Computed values

compound  symmetry  system  experiment  functional  remark  result
Mn2FeO4  C2/c, No. 15  -  Mn2FeO4 (spinel): saturation moment per atom 0.221 μB  r2SCAN+U  -  saturation magnetization 0.60 T
PbTiO3  C2/c  Nb on Ti's site, site 4e at 0 0.7 0.25, in the growth that favours it most  -  r2SCAN with HSE06 band edges  -  formation energy (EF = Eg/2) -0.09 eV
Hf(SO4)2  Pnma, No. 62  at 300 K  -  r²SCAN  -  % of heat-carrying phonon scattering from 4ph processes 20; coherences' conductivity κC as a percentage of total lattice thermal conductivity 29
Ba3Y2O6  I4/mmm, No. 139  Ba interstitial, in the growth that favours it most  -  r2SCAN with HSE06 band edges  further charges may be stable  charge-state +2 formation energy (EF at the VB maximum) -5.15 eV
Ti3AlC2  P63/mmc  -  -  r2SCAN with spin–orbit coupling  The undoped crystal's own electrons and holes change the coefficient by 10 μV/K or more up to 10²¹ per cm³ at 300 K, up to 10²¹ at 600 K and up to 10²¹ at 900 K, and the second set's often at heavier doping and lower temperature too. Those values hang on the overlap, and on giving electrons and holes the same relaxation time. r2SCAN can close a real gap. HSE06 gives these bands no gap  σc/τ (undoped, 300 K) 57 ×10¹⁸ per Ω m s; σc/τ (undoped, 600 K) 62 ×10¹⁸ per Ω m s; σc/τ (undoped, 900 K) 68 ×10¹⁸ per Ω m s
MnFe2Sb2(PO4)6  R-3, No. 148  at 300 K  -  r2SCAN+U  -  median free path of the heat carriers 1.9 nm; median lifetime of the phonons responsible for heat conduction 1.0 ps
NiAu2Bi4  R-3m  197Au Mössbauer spectrum  -  r2SCAN+rVV10  -  quadrupole splitting ΔEQ of Au -0.73 mm/s; Vzz(Au) -6.92 ×10²¹ V/m²; asymmetry parameter of the electric field gradient at Au 0.00
Ca6Al2O  C2/m, No. 12  -  -  r²SCAN  -  magnitude of the O quadrupole coupling constant 0.619 MHz; maximum oxygen nuclear quadrupole resonance (NQR) frequency 0.185 MHz
PbBi2Te4/BiTeBr heterobilayer  -  -  -  r2SCAN+rVV10  unreliable, as it has next to no gap  interfacial dipole step ΔV -0.053 eV
Ba2IrCuGa6  R-3m, No. 166  -  -  r²SCAN  -  Vzz(Ir) 8.62 ×10²¹ V/m²; asymmetry parameter of the electric field gradient at Ir 0.01
Y3Au2Al3  P-62m, No. 189  197Au Mössbauer effect  -  r²SCAN  -  quadrupole splitting ΔEQ of Au 1.37 mm/s; Vzz(Au) 12.9 ×10²¹ V/m²; asymmetry parameter of the electric field gradient at Au 0.00
V6MoFe  Cmmm, No. 65  -  -  r2SCAN with spin–orbit coupling  -  Mo orbital moment for magnetization along the b axis 0.001 μ_B; Fe orbital moment for magnetization along the b axis 0.037 μ_B; orbital magnetic moment of molybdenum with spins along c 0.002 μ_B; orbital magnetic moment of iron with spins along c 0.041 μ_B
BaCaAgAu  Amm2  -  -  r²SCAN  -  magnitude of the Au quadrupole coupling constant 220 MHz; maximum gold nuclear quadrupole resonance (NQR) frequency 119 MHz
Gd2W4O15  P21/c, No. 14  at 300 K  -  r²SCAN  -  median free path of the heat carriers 26 nm; median lifetime of the phonons responsible for heat conduction 11 ps
HfO glass (atomic ratio Hf:O = 33.3:66.7)  -  Ba substitutional on Hf, mean over sites  -  HSE  this method missed its lab check; a learned potential made the glass; only 1 of 5 sites gave a value  ε_vert(-1→0) − E_VBM -0.23 eV; E_CBM − ε_vert(-1→0) 5.78 eV
HgZn3Te4  Pmn21  -  -  r2SCAN+rVV10  -  Vzz(Hg) -2.14 ×10²¹ V/m²; asymmetry parameter of the electric field gradient at Hg 0.16; magnitude of the Hg quadrupole coupling constant 20.0 MHz; maximum mercury nuclear quadrupole resonance (NQR) frequency 10.1 MHz
InSb/Al0.25In0.75Sb interface, coherently strained to (110)-oriented InP0.1875Sb0.8125  -  -  -  HSE06 with spin–orbit coupling  -  valence band discontinuity ΔEv (positive if higher in the first layer) 0.175 eV; computed band gap of the first layer 0.156 eV
Y2Rh3Au  R-3m, No. 166  -  -  r²SCAN  -  Vzz(Au) -24.9 ×10²¹ V/m²; asymmetry parameter of the electric field gradient at Au 0.00
SrPtRuO6  P312, No. 149  -  -  r²SCAN  -  root mean square atomic displacement (O, ∥ c, 298 K) 0.105 angstrom; square root of the mean-square displacement (MSD) of O along an axis normal to c at 298 K 0.095 angstrom
Ba5V3O12F apatite  -  La substitutional on Ba, site 4f at 1/3 2/3 0.0  -  r2SCAN with HSE06 band edges  further charges may be stable  (+1/0) thermodynamic transition level below the conduction band edge 0.80 eV
Au/InAlAs2(001) interface  -  -  -  r2SCAN with HSE06 band edges  this method failed a lab check: a barrier's change between two contacts on one III–V crystal; this method failed a lab check: a barrier's change between two nitrides or other such compounds on Si or Ge  n-type Schottky barrier height 0.66 eV; p-type Schottky barrier height 0.70 eV
Ca3Mn2O6  I4/mmm, No. 139  -  -  r2SCAN with spin–orbit coupling  -  Mn orbital moment for magnetization along [1 −1 0] -0.002 μ_B
non-crystalline Ni–Ti (62 at.% Ni and 38 at.% Ti)  -  -  -  r²SCAN  a learned potential made the glass; the density missed its lab check  Young's modulus (Y) 115.573 GPa; mean coordination by solid-angle shells 12.310; mean bond length by solid-angle shells 2.619 Å
Sc2NiPtC  P4/mmm, No. 123  -  -  r²SCAN  -  Vzz(Pt) 4.63 ×10²¹ V/m²; asymmetry parameter of the electric field gradient at Pt 0.00
NiSi/GaN(0001) interface  -  -  -  r²SCAN  -  interface energy E_int 1.67 J m⁻²
Zr6O11  Pmm2, No. 25  -  -  r2SCAN with spin–orbit coupling  The undoped crystal's own electrons and holes change the coefficient by 10 μV/K or more up to 10¹⁸ per cm³ at 600 K and up to 10¹⁹ at 900 K, and the second set's often at heavier doping and lower temperature too. Those values hang on the gap, and on giving electrons and holes the same relaxation time. r2SCAN usually makes a gap too narrow. HSE06 gives these bands a gap of 1.15 eV  number density of carriers of each sign without doping at 300 K 2.3e+14 per cm³
GeOF2  Pnna, No. 52  electrons as charge carriers  -  r2SCAN with spin–orbit coupling  -  Seebeck coefficient S at T = 900 K and doping concentration 1e+21 cm⁻³ -57 uV/K
Ti4Mn3Ga  P4/mmm, No. 123  -  -  r²SCAN  -  universal anisotropy index (5G_V/GR + KV/KR − 6) 0.10
Ge–Si–Sb–Se glass (20 at.% Ge, 28 at.% Si, 18 at.% Sb and 34 at.% Se)  -  -  -  r2SCAN with HSE06's shift  a learned potential made the glass; this method missed its lab check  n(1550 nm) 3.492
trigonal GeSb2Te4  -  hole transport  -  r2SCAN with spin–orbit coupling  The undoped crystal's own electrons and holes change the coefficient by 10 μV/K or more up to 10¹⁸ per cm³ at 300 K, up to 10¹⁹ at 600 K and up to 10²⁰ at 900 K, and the second set's often at heavier doping and lower temperature too. Those values hang on the gap, and on giving electrons and holes the same relaxation time. r2SCAN usually makes a gap too narrow. HSE06 gives these bands a gap of 0.21 eV  (S²σ/τ)_max at T = 900 K 74 ×10¹⁰ W/(m K² s)
Zr3OsCu  Cmcm, No. 63  -  -  r²SCAN  -  electron count per formula unit in the interstitial region 0.15
CaLa2S4  I-42d, No. 122  -  CaLa2S4 (Th3P4 type, I-43d): band gap 2.7 eV (powder)  GW (G0W0@r2SCAN)  -  computed bandgap energy 3.5 eV